{"formula": "MoB (molybdenum monoboride)", "sg": "P21/m, monoclinic", "xc": "OFR2", "near-Fermi-level density of states (DOS, window half-width ≈ 0.4 eV) [states/eV per atom]": 0.439}
{"formula": "Cu2MgSr", "sg": "P63/mmc, hexagonal", "case": "neutral vacant copper site (Va_Cu), 32-atom supercell, referenced to the pure elements", "xc": "GGA-PBEsol", "remark": "doubtful", "ΔE_f [eV]": 0.41}
{"formula": "AlSc5N6", "sg": "P-3m1, trigonal", "case": "cadmium dopant on a scandium site (Cd_Sc) (site 3 of 3), sublattice concentration 1/20", "xc": "SevenNet-l3i5+D3(BJ) (machine-learned potential)", "energy of substitution [eV]": 5.85}
{"formula": "Zn4Pt2Ba", "sg": "P42/mnm, tetragonal", "case": "(100) surface plane, 7.9 Å thick", "xc": "r²SCAN", "E_surf [J/m²]": 1.08}